The (111) surface of C (space group Fd-3m) (10.3 Å film, hydrogen-capped) was studied in HSE06@PBE, where its ionization potential equals 4.1 eV.
AlGa₅P₆(010) surface (space group Cm) (5.8 Å film) was studied in DFT-PBE, where its ionization potential equals 5.5 eV.
Within PBE+D3(BJ), a 2D sheet of Sn₂GeSe₆ (space group C2/m) (1 layer) is found to have an ionization potential of 5.8 eV.
A 2D sheet of InYTe₂Cl₂ (space group Pc) (1 layer) was studied in DFT (LDA) (remark: doubtful), where its ionization potential equals 5.9 eV.
A (001) film of MgS (about 10 Å thick) was studied in DFT-r2SCAN, where its ionization potential equals 5.9 eV.
Within PBE+D3(BJ)+SOC, a 2D sheet of GaSBr (space group Pmmn) (2 layers) is found to have an ionization potential of 6.4 eV.
Within HSE06@PBE, ordered GeS₀.₄Te₀.₆(010) surface (space group Cm) (4.0 Å film) is found to have an ionization potential of 5.3 eV.
Within revPBE, layered alpha-AlLiO₂(112̄0) surface (5.7 Å film) is found to have an ionization potential of 5.9 eV.
Within DFT-r2SCAN, α-GeTe(112̄0) surface (16.9 Å film) is found to have an ionization potential of 4.9 eV.
LiBGeO₄(100) surface (space group I4̄) (11.3 Å film) was studied in DFT-r2SCAN, where its ionization potential equals 7.5 eV.
Within DFT-PBE, chalcopyrite AlCuSe₂(110) surface (space group I4̄2d) (5.9 Å film) is found to have an ionization potential of 5.2 eV.
A 2D sheet of BiSbSe₃ (space group R3m) (3 layers) was studied in r2SCAN+D3(BJ) (remark: doubtful), where its ionization potential equals 5.4 eV.